Calculated properties

r²SCAN+D3(BJ) run on SO3 in P21/c, selenium on the sulfur site (Se_S), 1-in-8 replacement finished: theoretical width of the largest electronic gap close to E_F = 4.259 eV, theoretical HOMO-LUMO energy gap ΔE_HL = 4.259 eV
r²SCAN run on Ru2YGeSi, (100) slab, thickness ~8 Å, Fe replacing the outermost Ru atoms finished: magnetic moment = 0.51 μB/atom